{"compound": "FE BaTiO3 (tetragonal, P4mm, (001) orientation) between the Ir-terminated faces of two IrAl(001) electrodes shorted together", "system": "16 cation planes thick, ending in TiO2 below and BaO above, CsCl-type IrAl strained to fit the film, abrupt single-domain model, polarized toward the top interface", "method": "r2SCAN+rVV10", "remark": "not checked against measurements; the electrode is strained by up to 6.2%", "out-of-plane electric field E_film (negative if opposed to the polarization P) [MV/cm]": 1.2}
{"compound": "wurtzite Ga0.67Sc0.33N(0001) sandwiched between short-circuited N-terminated WN(0001) electrodes", "system": "8 cation layers thick, ordered alloy with zigzag minority-cation chains, NiAs-type WN strained to match the film, abrupt interfaces, single domain", "method": "LDA on r2SCAN+rVV10 geometries", "remark": "not checked against measurements; an electrode reconstructed", "out-of-plane electric field E_film (negative if opposed to the polarization P) [MV/cm]": -2.4}
{"compound": "wurtzite AlN(0001) capacitor with shorted VN(001) electrodes", "system": "8 cation monolayers, single-domain state, abrupt contacts to rs-VN strained onto the film", "method": "PBEsol on r2SCAN+rVV10 geometries", "remark": "not checked against measurements; the electrode is strained by up to 7.3%; an electrode reconstructed; sensitive to spin", "out-of-plane electric field E_film (negative if opposed to the polarization P) [MV/cm]": 0.7}
{"compound": "a shorted capacitor of polar (Pca21) Hf0.5Zr0.5O2 (001) between Ti-ended TiB2(0001) electrodes", "system": "8 cation planes thick, ordered alloy, AlB2-type TiB2 strained to fit the film, abrupt single-domain model, polarization counted from cubic fluorite", "method": "TASK on r2SCAN+rVV10 geometries", "remark": "not checked against measurements; a band edge is near the Fermi level in r2SCAN+rVV10, so carriers may spill into the film", "out-of-plane electric field E_film (negative if opposed to the polarization P) [MV/cm]": -5.1}
{"compound": "a shorted capacitor of wurtzite Al0.67Sc0.33N (0001) between Ti-ended TiN(111) electrodes", "system": "12 cation planes thick, ordered alloy with zigzag chains of the rarer cation, rock-salt TiN strained to fit the film, abrupt single-domain model", "method": "PBEsol on r2SCAN+rVV10 geometries", "remark": "not checked against measurements; the electrode is strained by up to 5.6%", "out-of-plane electric field E_film (negative if opposed to the polarization P) [MV/cm]": 3.5}
{"compound": "P4mm BaTiO3(001) ferroelectric capacitor with RuO2-terminated SrRuO3(001) top and bottom electrodes in short circuit", "system": "BaO-terminated film of 17 cation planes under -1% biaxial strain, cubic perovskite SrRuO3 electrodes coherently strained to the film, sharp interfaces, monodomain", "method": "LDA on r2SCAN+rVV10 geometries", "remark": "not checked against measurements; sensitive to spin; a band edge is near the Fermi level in r2SCAN+rVV10, so carriers may spill into the film", "out-of-plane electric field E_film (negative if opposed to the polarization P) [MV/cm]": -2.7}
{"compound": "Cr(111)/Pca2_1-Hf0.5Zr0.5O2(111)/Cr(111) junction in short circuit", "system": "monodomain ferroelectric 6 cation layers thick, bcc Cr strained to be commensurate with it, ordered cation sublattice, sharp interfaces, zero of polarization at cubic fluorite", "method": "r2SCAN+rVV10", "remark": "not checked against measurements; the electrode is strained by up to 6.0%; sensitive to spin", "out-of-plane electric field E_film (negative if opposed to the polarization P) [MV/cm]": 2.8}
{"compound": "a shorted capacitor of polar (Pca21) HfO2 (001) between Mo-ended MoN(0001) electrodes", "system": "8 cation planes thick, NiAs-type MoN strained to fit the film, abrupt single-domain model, polarization counted from cubic fluorite", "method": "r2SCAN+rVV10", "remark": "not checked against measurements; the electrode is strained by up to 5.7%", "out-of-plane electric field E_film (negative if opposed to the polarization P) [MV/cm]": 2.4}